Formula	Symmetry	Theory	Electrons per atom (filled shells, Sb 5s)	Band centre from the Fermi level (filled shells, Sb 5s) [eV]	Electrons per atom (filled shells, Sb 5p)	Band centre from the Fermi level (filled shells, Sb 5p) [eV]
hexagonal Fr$_{3}$Sb	P6$_{3}$/mmc	r²SCAN+rVV10	1.8	-7.23	4.7	-0.46